| formula | system | theory | remark | infrared intensity I<sub>⊥</sub> (per cell, field perpendicular to the surface plane) [km/mol] |
|---|---|---|---|---|
| α-cristobalite SiO<sub>2</sub>(101) with a single-silanol density of 4.9 nm⁻² | band of the O-H stretch of OH bonded to Hf (the 2nd highest in wavenumber of 3 such; one mode per cell) at the reacting site before the step Hf-O-H* + ZnEt2 → Hf-O-ZnEt* + C2H6 (earlier: HfCl4 binds at O-H and loses Cl as HCl, then H2O replaces the grafted group's Cl with OH, releasing HCl (three times)), 1.6 nm² cell | DFT-PBEsol | not checked against measurements | 0.9 |